Simulation summary

Si on Hf's site next to a vacancy of Hf in HfO2 (space group Pca21) was studied in r2SCAN (remark: the host may rearrange around Si_Hf–v_Hf(0); v_Hf(0) can rearrange into a lower defect; the host may rearrange around v_Hf(0); v_Hf can rearrange into a lower defect), where its E_b (isolated defects minus complex) for Si_Hf^{×} + v_Hf^{×} → (Si_Hf–v_Hf)^{×} equals 1.27 eV.